Simulation summary

interstitial oxygen in amorphous InGaZnO4, at a site where it rests at charge 0 as a peroxide ion, with O bonded to In at 2.12 Å, In at 2.16 Å, and O bonded to In at 2.11 Å; DFT (r2SCAN) (remark: a learned potential made the glass; not checked against measurements, and a related check on crystals missed; the RPA puts such levels lower in energy; one site in one model); charge-state transition level (2-/0) under the CBM 0.87 eV